HISS run on Ag2 Hg1 Se1 Si1 Te3(010) (Cm, #8), t_film = 13.1 Å finished: ionization potential = 6.11 eV
EV93 run on Ir2Rh (I4/mmm), (100) surface, 6.7 Å film finished: electron work function = 4.06 eV
PBEsol+DMFT run on Co4 Ir1 Nb1 (F-43m, #216), neutral V_{Nb}, 24-atom host supercell finished: largest local d moment surviving at long times in the paramagnet = 0.802 μB, instantaneous d-shell moment (maximum over sites) = 1.740 μB
r²SCAN+D3(BJ) run on Hf3 Se6 Te2 V1 (Pm, #6), 2D slab, N = 2 layers (remark: doubtful: the run may have ended in a false, metastable or unconverged electronic or spin state) finished: N(E) within ~0.2 eV of EF = 0.290 states/eV per atom, spin polarisation near the Fermi level = 61.72 %
DFT-r2SCAN run on Ag2 Ge1 Hg1 Se2 Te2(110) (Fmm2, #42), t_film = 6.1 Å (remark: doubtful: the cells may differ in a second way, such as a distortion that only some of them made, so their differences needn't come from the stated change) finished: surface energy σ = 0.34 J/m²
MS-PBEl run on BaCa6 (R-3) finished: N(E) within ~0.2 eV of EF = 1.391 states/eV per atom
DFT-r2SCAN run on N4 Ti2 Zr1 (Cmcm, #63), Sb_{Ti}, site fraction 1/12 finished: N(E) within ~0.4 eV of EF = 0.067 states/eV per atom
DFT-PBEsol run on 2H-MoTe2 (P63/mmc), Mn substituting for Mo, 1 in 8 (remark: doubtful: it includes the strain energy of another functional's geometry) finished: energy of substitution = 1.09 eV
DFT-r2SCAN run on As1 Se3 Y4 (Pm-3m, #221), neutral As_{i}, 32-atom supercell, elemental reference states finished: defect formation energy = 2.59 eV
r²SCAN+rVV10 run on At4 Mg1 Sn1, neutral V_{Sn} in a sheet, 36-atom supercell, elemental reference states (remark: doubtful: it includes the strain energy of another functional's geometry) finished: defect formation energy = 1.80 eV
r²SCAN+D3(BJ) run on L12 VIr3, Ga_{Ir}, site fraction 1/24 finished: N(E) within ~0.4 eV of EF = 0.622 states/eV per atom
HSE12 run on α-ZrI2, 2D slab, N = 4 layers finished: calculated Eg = 0.87 eV; vs experiment: bulk ZrI2 (α (β-MoTe2 type), P21/m): band gap = 0.1 eV (approximate, electrical)
MACE-MPA-0 (machine-learned potential) run on ordered LaAl0.25Ga0.75O3 (P-1, #2) finished: atomic volume = 11.9 Å3/atom
DFT-HSE06 run on Ag2 Br6 Na1 Sb1 (R3, #146), neutral Cu_{i}, 30-atom host supercell finished: calculated widest DOS gap near the Fermi level EF = 1.519 eV, calculated HOMO-LUMO gap = 1.519 eV, total magnetic moment per cell = 1 μB, highest spin moment of any atom = 0.436 μB
DFT-PBEsol run on Y3TiFe8 (Cm), Al substituting for Fe (site 2 of 4), 1 in 24 (remark: doubtful) finished: N(E) within ~0.4 eV of EF = 0.931 states/eV per atom, spin polarisation near the Fermi level = -12.31 %, total magnetic moment per cell = 32.24 μB, highest spin moment of any atom = 1.841 μB
LDA+U run on Fe1 K2 O4 Tl1 (I-4, #82), Pb_{Fe}, site fraction 1/4 (remark: not the ground state) finished: calculated widest DOS gap near the Fermi level EF = 0.489 eV, calculated HOMO-LUMO gap = 0.000 eV
r²SCAN+SOC run on Bi1 Cu3 Sn2(10-10) (P6_3/mmc, #194), t_film = 3.6 Å finished: N(E) within ~0.2 eV of EF = 0.480 states/eV per atom
DFT-PBEsol run on MgPb4Se5 (C2/m), (100) surface, 6.1 Å film finished: EA = 3.56 eV
vdW-DF3-opt2 run on C1 Co1 Rh2 Sc1 (P4/mmm, #123), Ir_{Rh}, site fraction 1/12 finished: N(E) within ~0.4 eV of EF = 0.417 states/eV per atom
r²SCAN+rVV10 run on Ag2 Hg1 S2 Sn1 Te2 (Fmm2, #42), Cd_{Ag}, site fraction 1/8 finished: energy of substitution = -0.42 eV
DFT-PBEsol run on Ge1 Mn1 Sc1(001) (I4/mmm, #139), t_film = 6.7 Å finished: surface energy σ = 0.97 J/m²
vdW-DF run on Ca5 Ga1 Zn4(101) (P4/mmm, #123), t_film = 14.2 Å finished: N(E) within ~0.2 eV of EF = 0.685 states/eV per atom
DFT-r2SCAN run on In3Ga2As2PSb2 (C2) finished: atomic volume = 28.0 Å3/atom
DFT-HSE06 run on Hg1 I2 Pb2 S2(010) (C2/m, #12), t_film = 11.1 Å finished: EA = 3.30 eV